When the (010) face of BaSrGe2 (Pmc21) (18.8 Å thick film) is calculated with r2SCAN+D3(BJ)-ATM, the surface energy is 0.8 J/m2. We ran DFT (LDA) on the (110) face of L21 VCo2Ga (8.0 Å thick film) and found that its net magnetization is 0.0 μ_B/atom. We ran rVV10 on the neutral vanadium self-interstitial in VSnPtS6 (Cm) (27-site supercell, all Δμ = 0 relative to the elemental phases) and found that its E_form is -1.7 eV. We ran r2SCAN+SOC on a neutral rhodium antisite on the titanium site (next to 8 Ti) in Ti5Rh3 (Im-3m) (32-atom supercell) and found that its average DOS within approximately ±0.4 eV of the Fermi level is 0.971 states/eV per atom. We ran HISS on the (110) face of SrY4In5 (P4/mmm) (8.0 Å thick film) and found that its E_vac − E_F is 3.7 eV. We ran DFT-HSE06 on a neutral missing scandium atom (3-fold site) in Sc4N2Se3 (C2/m) (27-atom supercell) (remark: doubtful) and found that its calculated largest E_g near the Fermi energy is 0.550 eV. We ran DFT-HSE06 on bismuth on the cadmium site (site 3 of 4) in Cd4Zn2Se3Te3 (P3m1) (sublattice concentration 1/12) (remark: doubtful: it includes the strain energy of another functional's geometry) and found that its substitution energy is 2.6 eV. When the (110) surface of La4CSe3 (P2/c) (10.7 Å film) is calculated with BLYP, the average DOS within approximately ±0.2 eV of the Fermi level is 0.426 states/eV per atom. When a neutral missing lanthanum atom (next to 2 Pd and 1 Pt) in La8PtPd5 (I-4) (28-atom supercell) is calculated with DFT-r2SCAN, the average DOS within approximately ±0.4 eV of the Fermi level is 0.883 states/eV per atom. When Mo3Sb (Pm-3n) is calculated with HSE12s, the average DOS within approximately ±0.4 eV of the Fermi level is 0.454 states/eV per atom. When the (10-10) face of TiTaAl (P63/mmc) (15.8 Å thick film) is calculated with DFT-PBEsol, the E_vac − E_F is 4.0 eV. We ran DFT-HSE06 on the (10-11) face of manganese monogermanide (P6/mmm) (10.8 Å thick film) and found that its E_vac − E_F is 4.5 eV. When IrPTe (Pmn21) is calculated with DFT-PBEsol, the calculated E_g^dir is 1.109 eV. When Sr4Mg5La (P4/mmm) is calculated with PET-MAD-S 1.6 (machine-learned potential), the heat of formation is -0.1 eV/atom. We ran DFT-HSE06 on the (100) face of MgGaAs (C2) (14.8 Å thick film) and found that its calculated band-gap energy is 0.5 eV. When the (010) face of Ca2Pt2Cd (Immm) (5.8 Å thick film) is calculated with DFT-r2SCAN, the average DOS within approximately ±0.2 eV of the Fermi level is 0.337 states/eV per atom. When Ag5F4Br (I4/m) is calculated with DFT-PBEsol (remark: without LO-TO splitting), the highest Γ-point phonon frequency is 263 cm⁻¹. When molybdenum on the titanium site (site 2 of 4) in Ti7CuAl6 (P2/m) (sublattice concentration 1/14) is calculated with DFT-r2SCAN, the average DOS within approximately ±0.4 eV of the Fermi level is 0.815 states/eV per atom. We ran DFT-r2SCAN on hafnium on the yttrium site in Mg5La2Y (C2/m) (sublattice concentration 1/4) and found that its average DOS within approximately ±0.4 eV of the Fermi level is 0.751 states/eV per atom. We ran HSE12s on ZrTi2Pt3Si3 (P3m1) and found that its calculated E_g^dir is 2.096 eV. When a neutral Te vacancy (site 5 of 6) in HfZrPtTe6 (P3m1) (36-atom cell) is calculated with DFT (LDA), the average DOS within approximately ±0.4 eV of the Fermi level is 0.354 states/eV per atom. When tin on the platinum site in damiaoite (PtIn2) (x_Sn = 12.5%) is calculated with DFT-r2SCAN, the a-axis lattice constant is 6.472 Å, the mean dopant–neighbour distance over the 8 closest atoms is 2.981 Å and the per-atom volume change ΔV/V_0 is 3.224 %. When the (100) face of Hf4ZrC2N3 (C2/m) (18.6 Å thick film) is calculated with DFT-HSE06, the average DOS within approximately ±0.2 eV of the Fermi level is 0.176 states/eV per atom. We ran DFT-r2SCAN on a neutral indium antisite on the scandium site (site 3 of 3) in Sc5ZrIn4 (P4/mmm) (40-site supercell, all Δμ = 0 relative to the elemental phases) and found that its E_form is -0.1 eV. When the (100) face of LaPdSn2 (Cmcm) (4.5 Å thick film) is calculated with DFT-HSE06 (remark: doubtful: it includes the strain energy of another functional's geometry), the surface energy is 0.9 J/m2. We ran HISS on the (10-11) face of CoAs2O6 (P-31m) (9.1 Å thick film) (remark: not the ground state) and found that its calculated band-gap energy is 4.9 eV. We ran DFT-HSE06 on the (100) surface of La2Pd2In (P4/mbm) (3.9 Å film) (remark: doubtful: it includes the strain energy of another functional's geometry) and found that its surface energy is 1.1 J/m2. When Fe3Co3NiPt (C2/m) is calculated with EAM (force field), the cell volume per atom is 11 Å^3/atom. We ran DFT-PBEsol on Na2LaSbTe2S2 (P2/m) and found that its heat of formation is -1.1 eV/atom. When a nanosheet of NbMo4SSe9 (Cm) (thickness of 2 layers) is calculated with DFT-r2SCAN (remark: doubtful), the E_vac − E_F is 5.6 eV. We ran DFT-r2SCAN on CaIrIn4 (Pmma) and found that its average DOS within approximately ±0.4 eV of the Fermi level is 0.249 states/eV per atom. When the (010) face of molybdenum hemicarbide (Pnnm) (10.4 Å thick film) is calculated with DFT-HSE06, the average DOS within approximately ±0.2 eV of the Fermi level is 0.476 states/eV per atom.